Q: What does r²SCAN give for Sr2TaN3 (C2/c, No. 15)?
A: The mean phonon frequency (Sr) is 130 cm-1, the mean phonon frequency (Ta) is 191 cm-1 and the mean phonon frequency (N) is 454 cm-1.

Q: What does r²SCAN give for AgCuCdSiSe4 (I-4, No. 82) (remark: signs depend on the cell's orientation)?
A: The piezoelectric strain coefficient (d14) is 8.0 pC/N, the piezoelectric strain coefficient (d15) is -1.3 pC/N, the piezoelectric strain coefficient (d31) is -0.5 pC/N and the piezoelectric strain coefficient (d36) is 4.8 pC/N.

Q: What does r²SCAN+rVV10 give for K2SrCeSe4 (P2/m) (at 300 K)?
A: The median free path (heat carriers) is 20 nm, the median speed (heat carriers) is 1.7 km/s and the median lifetime (heat carriers) is 11 ps.

Task: estimate the r²SCAN result for SrAg2Si2 (I4/mmm, No. 139).
Answer: highest phonon energy 51 meV

Task: estimate the r²SCAN+rVV10 result for Sr(OH)2·H2O (Pmc2_1, No. 26).
Answer: rms displacement along one axis at 298 K (Sr) 0.096 Å, rms displacement along one axis at 298 K (O) 0.120 Å and rms displacement along one axis at 298 K (H) 0.175 Å

Q: What does r²SCAN give for InAlO3 (R-3, No. 148) (at T = 300 K)?
A: The frequency below which heat is carried in 100 nm grains (50%) is 101 cm-1 and the frequency below which heat is carried in 100 nm grains (90%) is 332 cm-1.

Q: What does r²SCAN and r²SCAN+rVV10 give for AgHg2AlTe4 (I-42m, No. 121)?
A: The electronic permittivity is 10.5, the ionic permittivity is 6.67, the refractive index is 3.24, the birefringence is 0.001, the reflectance below the gap is 0.279 and the electronic polarisability is 47.1 Å³ per formula unit.

Q: What does r²SCAN+U give for MnVO(PO4) (P-1, No. 2) (at T = 300 K)?
A: The cubic forces at classical thermal displacements percent of harmonic is 14, the four phonon percent of heat carrying phonons scattering is 6 and the tunnelling percent of conductivity is 5.

Task: estimate the r²SCAN result for Sc2CrTeO8 (Cmmm, No. 65) (at T = 300 K).
Answer: frequency below which heat is carried (50%) 99 cm-1 and frequency below which heat is carried (90%) 257 cm-1

Q: What does r²SCAN+U and HSE06 give for Bi2FeAlO6 (R3, No. 146)?
A: The static dielectric constant is 45.4.

Q: What does r²SCAN give for CuBO2 (I-42d, No. 122) (remark: signs depend on the cell's orientation)?
A: The ions' part of the Pockels coefficient (r63) is 3.93 pm/V and the ions' part of the Pockels coefficient (r41) is 0.77 pm/V.

Task: estimate the r²SCAN with spin–orbit coupling result for Sr3Ga2O6 (I4/mmm, No. 139).
Answer: undoped conductivity over relaxation time (a, 900 K) 0.00014 ×10¹⁸ per Ω m s and undoped conductivity over relaxation time (c, 900 K) 2.4e-05 ×10¹⁸ per Ω m s

Q: What does r²SCAN give for NaBa3RuO6 (R-3c, No. 167)?
A: The energy above hull is 0.0 meV/atom, the cohesive energy is 5.13 eV/atom and the density is 5.95 g/cm³.

Task: estimate the r²SCAN with spin–orbit coupling result for electrons in TlVO3 (Pbcm) (remark: The electrons are so heavy that they may hop rather than move in bands, which the calculation assumes).
Answer: Seebeck coefficient at 600 K (doping 1e+18 per cm³) -807 μV/K, Seebeck coefficient at 600 K (doping 1e+19 per cm³) -609 μV/K, Seebeck coefficient at 600 K (doping 1e+20 per cm³) -411 μV/K and Seebeck coefficient at 600 K (doping 1e+21 per cm³) -214 μV/K

Q: What does r²SCAN with spin–orbit coupling give for Rb2As3 (Fmmm) (remark: The undoped crystal's own electrons and holes change the coefficient by 10 μV/K or more up to 10¹⁸ per cm³ at 600 K and up to 10¹⁹ at 900 K, and the second set's often at heavier doping and lower temperature too. Those values hang on the gap, and on giving electrons and holes the same relaxation time. r2SCAN usually makes a gap too narrow. HSE06 gives these bands a gap of 0.93 eV)?
A: The undoped Seebeck coefficient with scattering by density of states (600 K) is 385 μV/K and the undoped Seebeck coefficient with scattering by density of states (900 K) is 294 μV/K.

Task: estimate the r²SCAN with spin–orbit coupling result for n-type carriers in BaLaAuS3 (Cmcm, No. 63).
Answer: highest power factor over relaxation time (300 K) 7.4 ×10¹⁰ W/(m K² s), highest power factor over relaxation time (600 K) 21 ×10¹⁰ W/(m K² s) and highest power factor over relaxation time (900 K) 33 ×10¹⁰ W/(m K² s)